Sc$_{4}$RhCu$_{3}$ (Pmmm); r2SCAN; reflectivity at 450 nm 31 %; reflectivity at 550 nm 39 %; reflectivity at 633 nm 50 %; reflectivity at 650 nm 52 %
Sr$_{3}$Ir$_{2}$Zn$_{4}$ (C2/m); r2SCAN; reflectivity at 450 nm 53 %; reflectivity at 550 nm 53 %; reflectivity at 633 nm 53 %; reflectivity at 650 nm 54 %
SrPdGe3 (I4mm); r2SCAN; reflectivity at 450 nm 51 %; reflectivity at 550 nm 47 %; reflectivity at 633 nm 51 %; reflectivity at 650 nm 51 %
WMo$_{6}$ (I4/mmm); r2SCAN; reflectivity at 450 nm 60 %; reflectivity at 550 nm 58 %; reflectivity at 633 nm 59 %; reflectivity at 650 nm 59 %
Ca3Au4Zn2In2 (P-3m1); r2SCAN; reflectivity at 450 nm 60 %; reflectivity at 550 nm 57 %; reflectivity at 633 nm 61 %; reflectivity at 650 nm 62 %
CaPt$_{2}$ZnSi$_{2}$ (P$\bar{3}$m1); r2SCAN; reflectivity at 450 nm 46 %; reflectivity at 550 nm 58 %; reflectivity at 633 nm 63 %; reflectivity at 650 nm 64 %
ZrNi$_{6}$Ga (P4/mmm); r2SCAN; reflectivity at 450 nm 56 %; reflectivity at 550 nm 63 %; reflectivity at 633 nm 67 %; reflectivity at 650 nm 67 %
Sc$_{3}$Ru$_{2}$PdSn$_{3}$ (P$\bar{6}$2m); r2SCAN; reflectivity at 450 nm 52 %; reflectivity at 550 nm 46 %; reflectivity at 633 nm 46 %; reflectivity at 650 nm 46 %